| formula | symmetry | functional | average distance from the Cs site to its 18 nearest neighbors [Å] |
|---|---|---|---|
| CsLiMgO2 | No. 12 | HSE06 | 3.394 |